First-principles data

## BiYBa₂O₆ in R-3
HSE06 results
ε∞: 4.11
optical refractive index: 2.03
optical anisotropy Δn: 0.015
reflectivity below the band gap: 0.115
electronic polarizability: 19.3 Å³ per formula unit

## VO(PO4) in P4/n
HSE06 results
ε∞: 3.99
optical refractive index: 2.00
optical anisotropy Δn: 0.183
reflectivity below the band gap: 0.111
electronic polarizability: 9.11 Å³ per formula unit

## MoWZn₂N₄ in P-6m2
r2SCAN results
ε∞: 12.7
phonon contribution to the static permittivity: 17.3
optical refractive index: 3.57
optical anisotropy Δn: 0.813
reflectivity below the band gap: 0.316
electronic polarizability: 14.9 Å³ per formula unit

## Ge2TeS2 in Cc
HSE06 results
ε∞: 6.00
optical refractive index: 2.45
optical anisotropy Δn: 0.510
reflectivity below the band gap: 0.177
electronic polarizability: 24.3 Å³ per formula unit

## CrHoTeO₆ in P-31c
HSE06 results
ε∞: 3.81
optical refractive index: 1.95
optical anisotropy Δn: 0.155
reflectivity below the band gap: 0.104
electronic polarizability: 12.6 Å³ per formula unit

## Cd₇MgTe₈ in F-43m
r²SCAN and r²SCAN+rVV10 results
ε∞: 7.08
phonon contribution to the static permittivity: 2.87
optical refractive index: 2.66
optical anisotropy Δn: 0.000
reflectivity below the band gap: 0.206
electronic polarizability: 88.1 Å³ per formula unit

## CuSn(PO4)2 in P21/m
r²SCAN and HSE06 results
ε∞: 2.95
phonon contribution to the static permittivity: 3.88
optical refractive index: 1.72
optical anisotropy Δn: 0.083
reflectivity below the band gap: 0.070
electronic polarizability: 13.6 Å³ per formula unit

## zinc blende boron phosphide
r2SCAN results
ε∞: 8.74
phonon contribution to the static permittivity: 0.08
optical refractive index: 2.96
optical anisotropy Δn: 0.000
reflectivity below the band gap: 0.245
electronic polarizability: 4.02 Å³ per formula unit
measured: electronic permittivity = 8.6 (zincblende), refractive index = 3.1 (at 589 nm)

## Zn₃GeF₈ in Cm
r2SCAN results
remark: has imaginary modes
ε∞: 2.30
optical refractive index: 1.52
optical anisotropy Δn: 0.044
reflectivity below the band gap: 0.042
electronic polarizability: 13.2 Å³ per formula unit
highest polar LO phonon frequency: 620 cm^-1

## Na2GeS3 in P21/c
HSE06 results
ε∞: 3.84
optical refractive index: 1.96
optical anisotropy Δn: 0.087
reflectivity below the band gap: 0.105
electronic polarizability: 16.3 Å³ per formula unit

## Hf3O3N2 in Cmc21
HSE06 results
ε∞: 4.72
optical refractive index: 2.17
optical anisotropy Δn: 0.120
reflectivity below the band gap: 0.137
electronic polarizability: 14.8 Å³ per formula unit

## Ba₂O₂F₆ in P-1
r²SCAN and HSE06 results
ε∞: 3.11
phonon contribution to the static permittivity: 8.66
optical refractive index: 1.76
optical anisotropy Δn: 0.766
reflectivity below the band gap: 0.077
electronic polarizability: 17.0 Å³ per formula unit